Computed values

crystal & case & functional & remark & surface energy γ (mean of both faces, relative to the equally strained crystal and free H2O at 0 K) [J/m2] & energy relative to the bulk monoclinic (P21/c) phase without strain and free H2O at 0 K [meV per cation] & energy of the bulk counterpart under the same strain above the strain-free bulk P21/c phase [meV per cation] \\
\hline
freestanding (001)-oriented HfO$_{2}$ thin film 6 cation layers thick, cut from the ferroelectric orthorhombic Pca2_1 phase & polar direction c, strained +3% along both in-plane directions, compensating ions added per 28 Å² cell: 1 OH⁻ on the positive side, 1 H⁺ on the negative side & r²SCAN+rVV10 & not checked against measurements & 1.50 & 564.6 & 130.3 \\